Simulation summary

rev-vdW-DF2 gives fcc Ni a density of electronic states g(E) within roughly 0.2 eV on either side of the Fermi level of 1.684 states/eV per atom, an average v<sub>F</sub> of 2.798 10⁵ m/s, an electron spin polarization in an energy window around E<sub>F</sub> of -80.11 %, an arithmetic mean of the Voigt and Reuss shear moduli of 97.06 GPa, an isotropic Young's modulus in the Voigt–Reuss–Hill (VRH) scheme of 252.0 GPa and an elastic stiffness constant C<sub>11</sub> of 287.7 GPa. As measured, it has a shear modulus of 76 GPa (electroformed), a Young's modulus of 210 GPa (298 K) and a C11 of 250 GPa (rounded values). GGA-PBE predicts that orthorhombic vanadium silicide VSi (Cmmm) (with the lattice vectors of TiSi) has a density of electronic states g(E) within roughly 0.2 eV on either side of the Fermi level of 0.999 states/eV per atom. GFN1-xTB (tight binding) gives trigonal GeSi<sub>3</sub>C<sub>3</sub>Sn (P3m1) (uniaxially strained by -0.5% along [1-100]) a density of electronic states g(E) within roughly 0.2 eV on either side of the Fermi level of 0.120 states/eV per atom, an E(ε) − E(0) of 0.409 meV atom⁻¹ and a uniaxial tensile stress (negative in compression) of -0.924 GPa. GGA-PBEsol gives monoclinic AlCu intermetallic (P2<sub>1</sub>/m) ((010) in-plane biaxial strain of +2%) a density of electronic states g(E) within roughly 0.2 eV on either side of the Fermi level of 0.223 states/eV per atom and an average in-plane normal stress (+ tensile, − compressive) of 3.277 GPa. GGA-PBEsol predicts that Bi2RuAlO6 (Fm-3m) (at 8 GPa) has a density of electronic states g(E) within roughly 0.2 eV on either side of the Fermi level of 0.421 states/eV per atom and an electron spin polarization in an energy window around E<sub>F</sub> of -14.54 %. LDA (VWN) gives hexagonal Nb<sub>4</sub>P<sub>2</sub>O (P-6m2) a density of electronic states g(E) within roughly 0.2 eV on either side of the Fermi level of 0.475 states/eV per atom. GGA-PBE predicts that RuMoCN (P-6m2) (at 6 GPa) has a density of electronic states g(E) within roughly 0.2 eV on either side of the Fermi level of 0.673 states/eV per atom. GGA-PBEsol gives HfMoN2 (P4/mmm) (on the lattice of TiMoN2) a density of electronic states g(E) within roughly 0.2 eV on either side of the Fermi level of 0.556 states/eV per atom and an average v<sub>F</sub> of 5.558 10⁵ m/s. r2SCAN meta-GGA gives PdNiGe2 (Pmn21) a density of electronic states g(E) within roughly 0.2 eV on either side of the Fermi level of 0.276 states/eV per atom. GGA-PBEsol gives orthorhombic Fe<sub>2</sub>CoPtNi<sub>4</sub> intermetallic (Pmm2) (+4.5% [010] uniaxial strain, lateral dimensions fixed) a density of electronic states g(E) within roughly 0.2 eV on either side of the Fermi level of 0.695 states/eV per atom, an electron spin polarization in an energy window around E<sub>F</sub> of -53.06 %, a maximum local spin moment of 2.935 Bohr magnetons, an E(ε) − E(0) of 21.75 meV atom⁻¹ and a uniaxial tensile stress (negative in compression) of 13.46 GPa. DFT-LDA gives monoclinic FeCo<sub>2</sub>Ni intermetallic (C2/m) (uniaxially strained by +1.5% along [010]) a density of electronic states g(E) within roughly 0.2 eV on either side of the Fermi level of 1.117 states/eV per atom, an average v<sub>F</sub> of 2.544 10⁵ m/s, an electron spin polarization in an energy window around E<sub>F</sub> of -69.31 % and a maximum local spin moment of 2.614 Bohr magnetons. AM05 gives rock-salt LaS (at 3 gigapascals) a density of electronic states g(E) within roughly 0.2 eV on either side of the Fermi level of 0.531 states/eV per atom and an average v<sub>F</sub> of 7.361 10⁵ m/s. r2SCAN meta-GGA predicts that Ta2Nb3N5 (R-3m) has a density of electronic states g(E) within roughly 0.2 eV on either side of the Fermi level of 0.396 states/eV per atom. GGA-PBE predicts that cubic NiTi<sub>2</sub> intermetallic (Fm-3m) has a density of electronic states g(E) within roughly 0.2 eV on either side of the Fermi level of 1.867 states/eV per atom, an arithmetic mean of the Voigt and Reuss shear moduli of 12.54 GPa, an isotropic Young's modulus in the Voigt–Reuss–Hill (VRH) scheme of 36.34 GPa, an elastic stiffness constant C<sub>11</sub> of 152.2 GPa, an elastic stiffness constant C<sub>12</sub> of 101.1 GPa and an elastic stiffness constant C<sub>44</sub> of 7.45 GPa. BLYP predicts that a sheet of VMoTe4 (on the lattice of WMoTe4) has a density of electronic states g(E) within roughly 0.2 eV on either side of the Fermi level of 0.660 states/eV per atom. r2SCAN meta-GGA gives orthorhombic zirconium cobalt hydride ZrCoH<sub>3</sub> (Cmcm) (spin-polarized, FM) a density of electronic states g(E) within roughly 0.2 eV on either side of the Fermi level of 0.311 states/eV per atom, an electron spin polarization in an energy window around E<sub>F</sub> of -52.31 % and a maximum local spin moment of 1.093 Bohr magnetons. LAK gives PtGe3Se3Te (P4/mmm) (remark: doubtful) a density of electronic states g(E) within roughly 0.2 eV on either side of the Fermi level of 0.201 states/eV per atom. optB88-vdW predicts that orthorhombic titanium tungsten boride TiWB<sub>3</sub> (Cmcm) has a density of electronic states g(E) within roughly 0.2 eV on either side of the Fermi level of 0.377 states/eV per atom. revPBE gives trigonal GeSn<sub>2</sub> (P-3m1) a density of electronic states g(E) within roughly 0.2 eV on either side of the Fermi level of 0.102 states/eV per atom. revPBE gives Pb3CGe2 (P3m1) a density of electronic states g(E) within roughly 0.2 eV on either side of the Fermi level of 0.194 states/eV per atom. DFT-LDA gives TiCo2Ni (P4/mmm) a density of electronic states g(E) within roughly 0.2 eV on either side of the Fermi level of 1.189 states/eV per atom, an average v<sub>F</sub> of 2.184 10⁵ m/s, an electron spin polarization in an energy window around E<sub>F</sub> of -12.94 % and a maximum local spin moment of 0.559 Bohr magnetons. AM05 gives rhombohedral Ge<sub>5</sub>SiC<sub>2</sub> (R3m) ((0001) in-plane biaxial strain of -1%) a density of electronic states g(E) within roughly 0.2 eV on either side of the Fermi level of 0.111 states/eV per atom, an E(ε) − E(0) of 1.998 meV atom⁻¹ and an average in-plane normal stress (+ tensile, − compressive) of -1.744 GPa. GGA-PBE predicts that tetragonal Ti<sub>2</sub>CoCu intermetallic (P4/mmm) ((100) in-plane biaxial strain of -1%) has a density of electronic states g(E) within roughly 0.2 eV on either side of the Fermi level of 1.221 states/eV per atom, an electron spin polarization in an energy window around E<sub>F</sub> of 7.42 %, a maximum local spin moment of 0.777 Bohr magnetons, an E(ε) − E(0) of 1.343 meV atom⁻¹ and an average in-plane normal stress (+ tensile, − compressive) of -1.376 GPa. WC gives RuCoPdNi (Pmmm) a density of electronic states g(E) within roughly 0.2 eV on either side of the Fermi level of 1.459 states/eV per atom, an average v<sub>F</sub> of 2.521 10⁵ m/s, an electron spin polarization in an energy window around E<sub>F</sub> of -11.75 % and a maximum local spin moment of 1.789 Bohr magnetons. GGA-PBEsol gives α-Ga ((001) in-plane biaxial strain of -4.5%) a density of electronic states g(E) within roughly 0.2 eV on either side of the Fermi level of 0.259 states/eV per atom, an E(ε) − E(0) of 32.35 meV atom⁻¹ and an average in-plane normal stress (+ tensile, − compressive) of -5.882 GPa. GGA-PBE gives rhombohedral Sn<sub>2</sub>GeSi (R3m) a density of electronic states g(E) within roughly 0.2 eV on either side of the Fermi level of 0.193 states/eV per atom and an average v<sub>F</sub> of 5.012 10⁵ m/s. PBE+D3 gives rhombohedral tin germanide SnGe<sub>3</sub> (R3m) (-1.5% [11-20] uniaxial strain, lateral dimensions fixed) a density of electronic states g(E) within roughly 0.2 eV on either side of the Fermi level of 0.057 states/eV per atom. r2SCAN meta-GGA gives hexagonal TaMoS<sub>2</sub>Se<sub>2</sub> (P-6m2) a density of electronic states g(E) within roughly 0.2 eV on either side of the Fermi level of 0.418 states/eV per atom. GGA-PBEsol gives monoclinic WV<sub>3</sub>Si<sub>2</sub>Ge<sub>2</sub> (Pm) a density of electronic states g(E) within roughly 0.2 eV on either side of the Fermi level of 0.661 states/eV per atom. optB88-vdW predicts that trigonal niobium platinum selenide NbPt<sub>2</sub>Se<sub>6</sub> (P-3m1) (under +3.6% shear between [1-100] and [0001]) has a density of electronic states g(E) within roughly 0.2 eV on either side of the Fermi level of 0.366 states/eV per atom. GGA-PBE gives tetragonal Ti<sub>2</sub>Co<sub>3</sub>Al<sub>3</sub> intermetallic (P-4m2) ((001) in-plane biaxial strain of +0.75%) a density of electronic states g(E) within roughly 0.2 eV on either side of the Fermi level of 1.000 states/eV per atom, an E(ε) − E(0) of 0.808 meV atom⁻¹ and an average in-plane normal stress (+ tensile, − compressive) of 1.362 GPa. GGA-PBEsol predicts that Y2AuCuSb4 (P-4m2) (+3% biaxial strain in the (001) plane, other dimensions held) has a density of electronic states g(E) within roughly 0.2 eV on either side of the Fermi level of 0.331 states/eV per atom, an E(ε) − E(0) of 21.94 meV atom⁻¹ and an average in-plane normal stress (+ tensile, − compressive) of 4.873 GPa.